Task: estimate the r2SCAN+U result for monoclinic PbFeGe₃O₇(OH)₂·H₂O [P2₁/m] (at 300 K).
Answer: κ_lat (a axis) 2.4 W/m-K, κL,b 2.5 W/m-K and κ_lat (c axis) 1.9 W/m-K

Task: estimate the r2SCAN+SOC result for holes in tetragonal AgCu₂PS₄ [I4̄2m].
Answer: thermoelectric power at 300 K and a carrier density of 1e+18 cm⁻³ 679 μV/K, thermoelectric power at 300 K and a carrier density of 1e+19 cm⁻³ 483 μV/K, thermoelectric power at 300 K and a carrier density of 1e+20 cm⁻³ 299 μV/K and thermoelectric power at 300 K and a carrier density of 1e+21 cm⁻³ 144 μV/K